First-principles data

We ran r²SCAN on an O atom (bonded to 1 In and 2 Ga; 3.00 Å from the defect) at interstitial H (charge -1; as H on metal; nearest metals Zn at 1.6 Å, Zn at 1.7 Å, Zn at 2.9 Å, Zn at 3.1 Å and In at 3.3 Å) in amorphous InGaZnO4 of low density (5.53 g/cm³) (remark: not checked against measurements; a learned potential made the glass; usually not the lowest form at this charge; without the cell's charged background, about 0.2 eV higher per unit of positive charge; with the core hole its sign may differ) and found that its initial-state oxygen 1s core-electron binding energy minus its mean value in the film without defects is 0.41 eV and its ΔE$_{B}$(O 1s, initial state) with respect to the same site in the defect-free cell is -0.06 eV.
We ran HSE06 ΔSCF on r²SCAN+rVV10 geometries on a C atom (in C12H34N4Zr; bonded to 3 H and N; C-N 1.46 Å; one of 3 alike) of reacted Zr(NEtMe)4 (turned into C12H34N4Zr (with H2 from the slab, on O)) on α-cristobalite SiO$_{2}$(101) surface with 4.9 single silanol groups per nm² (coverage 0.61 per nm²) (remark: its lab check passed, but had no case like this; other products may be lower) and found that its C 1s XPS binding energy referred to the vacuum level of the surface before adsorption and calibrated to a single measured peak is 291.10 eV.